First-principles data

CdHg2Zn2O5 (space group R3m, #160) | SevenNet-0 (machine-learned potential) | formation energy -0.83 eV per atom
SrCu2Sn2 (space group C2/m, #12), [001] axis strained by +2%, remaining dimensions unchanged | PET-MAD-S 1.6 (machine-learned potential) | lowest zone-centre optic mode frequency (negative when imaginary) 74.86 cm⁻¹
Ca3SiF2 (space group Cmcm, #63) | optB86b-vdW | harmonic mean of the directional hole effective masses 0.450 m₀
Ti2Ni (space group I4/mmm, #139), +2.4% (001) biaxial strain, out-of-plane dimension fixed | WC | density of states within about 0.2 eV of the Fermi energy 0.805 states/eV per atom | mean carrier speed at the Fermi energy 3.286 10⁵ m/s
Ta3NbN4O4 (space group Cm, #8) | r²SCAN (remark: doubtful) | electron band mass 1.43 m₀
Ag (space group Fm-3m), +1% uniaxial strain along [110] | SCC-DFTB (tight binding) | density of states within about 0.2 eV of the Fermi energy 0.338 states/eV per atom | mean carrier speed at the Fermi energy 11.67 10⁵ m/s | elastic strain energy 0.267 meV atom⁻¹ | uniaxial stress σ (positive in tension) 0.477 GPa
LaHF2 (space group R3m) | PET-MAD-S 1.6+D3(BJ) (machine-learned potential) (remark: doubtful: it relaxed to a cell whose proportions differ from the given one's by over 8%) | lowest zone-centre optic mode frequency (negative when imaginary) 164.9 cm⁻¹
Sn2GeSSe5 (space group P3m1, #156) | rVV10 | lowest zone-centre optic mode frequency (negative when imaginary) 19.08 cm⁻¹
MgCdSi2Sb4 (space group I-4, #82) | mBEEF | average volume per atom 30.0 Å³ per atom
GeBi2S2Te2 (space group R3m, #160) | optB88-vdW | elastic tensor component C44 23.16 GPa | ν (Hill average) 0.245
NbMoSi4C6 (space group P3m1, #156) | TM | average volume per atom 11.3 Å³ per atom
B2AsSb (space group R3m, #160) | r²SCAN+rVV10 | average volume per atom 15.9 Å³ per atom
NiGaO3 (space group P6_3/mmc, #194), (11-20) biaxial strain, ε = +0.5% | rev-vdW-DF2 | computed VBM–CBM gap 0.00 eV
MgY2SiO6 (space group I4/m, #87) | GGA-PBEsol | low-frequency dielectric constant 27.5
Tl4As3Bi (space group P-43m, #215) | r²SCAN | formation energy 0.11 eV per atom
InGa3Sb3As (space group Pmm2, #25), [100] axis strained uniaxially by +0.75% | r²SCAN | longest As bond length in the first coordination shell 2.559 Å | mean lateral strain ε_lat -0.174 %